{"formula": "TaWS4", "sg": "Pm", "xc": "r²SCAN+rVV10", "stiffness matrix element C46 [GPa]": 3.5}
{"formula": "IrZnIn", "sg": "Imma", "xc": "r2SCAN meta-GGA", "remark": "metallic, and in good metals electrons carry most of the heat", "Pugh ratio (K/G)": 2.19, "v_l [km/s]": 4.48, "S-wave velocity V_S [km/s]": 2.39, "mean sound velocity v_m [km/s]": 2.67, "θ_Debye [K]": 296, "κ_L,min [W/m-K]": 0.72}